Computed values

orthorhombic Tl₄InI₅ (010) (space group Immm, No. 71), 13.7 Å film by DFT (r2SCAN) => calculated band gap 2.5 eV
Zn4STe3 (space group I-42m) by Stillinger-Weber (force field) (remark: without LO-TO splitting) => highest zone-center phonon 413 cm-1
IrCo3Te8 (space group C2/m) by rVV10 (remark: without LO-TO splitting) => highest zone-center phonon 213 cm-1
tetragonal GaNbO₄ (space group I4̄, No. 82), Zn replacing Ga, 1 in 4 by DFT (r2SCAN) => net spin moment of the cell 1 μB, largest spin moment on one atom 0.108 μB
trigonal Mg₂LaAs₂ (101̄1) (space group P3̄m1, No. 164), 10.0 Å film by r²SCAN+SOC => density of states within about 0.2 eV of the Fermi level 0.438 states/eV per atom
Ca3ZnO4 (space group Pmn21), neutral Zn-on-Ca antisite (site 1 of 2), 32-atom cell, from the pure elements by r²SCAN-L (remark: doubtful: it includes the strain energy of another functional's geometry) => formation energy 3.3 eV
triclinic ZnIn₂S₂Se₂ (space group P1, No. 1), Cl replacing S (site 2 of 2), 1 in 10 by DFT (r2SCAN) => lattice constant a 5.627 Å, lattice constant b 5.677 Å, lattice constant c 6.982 Å, mean distance from the doped site to its 3 nearest neighbours 2.636 Å, change in volume per atom 1.874 %
elpasolite K₂NaCrF₆ (110), 8.8 Å film by hybrid DFT (HSE06) => ionization potential 7.0 eV